Calculated properties

| Formula | System | Method | Remark | Result |
|---|---|---|---|---|
| Rh (111) surface, no adsorbates | etch step CF4(g) → CF3 (on 1 Rh) + F (on 3 Rh) (CF4 breaking its C-F bond), 0.99 nm² cell | rev-vdW-DF2//r²SCAN+rVV10 | not checked against measurements; its electronic state is in doubt; r2SCAN+rVV10's magnetism here may be an artefact | energy barrier from the adsorbed state 1.95 eV; transition-state energy relative to the separated reactants 1.81 eV; backward reaction barrier 2.08 eV; overall activation barrier (maximum energy increase from any state to a subsequent one) 1.95 eV |
| clean RuAl(110) surface | ordered monolayer of the thiol C4H10S (R-SH → RS* + ½ H2, R = butyl) | rev-vdW-DF2 | this kind of calculation missed its lab check; r2SCAN+rVV10's magnetism here may be an artefact | SAM packing density with the lowest energy per adsorbate (3.19 vs 3.99 vs 5.32) 3.99 molecules/nm² |